DFT results

r2SCAN meta-GGA run on ordered Ta0.5Nb0.5WS4, isolated sheet (remark: doubtful: it includes the strain energy of another functional's geometry) finished: mixing energy relative to isostructural NbWS4 and TaWS4 sheets = -0.381 meV atom⁻¹